According to AFQMC, Li6PO5I (F-43m) has an E_coh per atom of 4.494 eV/atom.
At the AFQMC level, KGaH4 (F-43m) shows an E_coh per atom of 2.421 eV/atom.
According to AFQMC, Mg2SnSiN4 (I-4) has an E_coh per atom of 4.731 eV/atom.
According to AFQMC, KNa2CuO2 (I4/mmm) has an E_coh per atom of 3.265 eV/atom.
In the lab, SrF2 (Fm-3m) shows a cohesive energy of 368.3 kcal/mol. At the AFQMC level, Ni2In-type SrF2 (P63/mmc) shows an E_coh per atom of 5.212 eV/atom.
Experiment gives SiO2 (phase not stated) a cohesive energy of 445.8 kcal/mol, or 6.444 eV per atom (crystalline). According to AFQMC, silicon(IV) oxide (P-3m1) has an E_coh per atom of 6.157 eV/atom.
At the AFQMC level, CaMg2PAs (Cm) shows an E_coh per atom of 3.403 eV/atom.
At the AFQMC level, iodine(I) fluoride (Cmcm) shows an E_coh per atom of 1.849 eV/atom.
According to AFQMC, SiSH2 (Cm) has an E_coh per atom of 3.159 eV/atom.
In experiments on CdS (P63mc), the cohesive energy is 538 kJ/mol (heats of formation). According to AFQMC, zincblende cadmium(II) sulfide (F-43m) has an E_coh per atom of 2.861 eV/atom.
According to AFQMC, K2CdGeO4 (I-4) has an E_coh per atom of 4.037 eV/atom.
At the AFQMC level, CaSrSeTe (R3m) shows an E_coh per atom of 4.238 eV/atom.